DFT results

crystal	system	theory	remark	result
a 2-atom Pd cluster on β-Si3N4(10-10) with 4.5 NH2 and 4.5 NH per nm²	lowest form found, unreacted with the surface	PBEsol	the same calculation in r2SCAN+rVV10 missed its lab check; may include a change of the surface itself	cluster binding energy per atom vs. separated adatoms on the surface (positive = bound) 0.16 eV; E_(N−1) + E<sub>1</sub> − E<sub>N</sub> (adsorbed clusters and isolated adatom) 0.32 eV
supported Ag6 cluster on low-cristobalite SiO<sub>2</sub>(101) covered with OSiMe3 at 2.4 groups/nm² and OH at 2.4 groups/nm²	minimum-energy configuration found, non-reacted with the surface	rev-vdW-DF2	the same calculation in r2SCAN+rVV10 missed its lab check; an atom lies within the surface; may include a change of the surface itself; includes the cost of raising sunken adatoms to the surface	cluster binding energy per atom vs. separated adatoms on the surface (positive = bound) 1.28 eV